Calculated properties

According to GGA-PBE, an isolated sheet of Sc₄Se₂Te₃S (remark: doubtful: it includes the strain energy of another functional's geometry) has an energy of mixing from Sc2SeTe2 and Sc2SeS2 as such sheets of 35.04 meV/atom.